- InAs (F-43m) with Cd replacing 3.7% of the In atoms (6.6×10²⁰ cm⁻³), periodically repeated neutral dopants, r2SCAN+rVV10 lattice constants of the pristine host, site symmetry -43m: DFT-r2SCAN (remark: not checked against measurements) mean Cd nearest-neighbour bond length 2.618 Å, displacement of the Cd atom from its ideal lattice site 0.00 Å, average bond length of the replaced host atom before doping 2.634 Å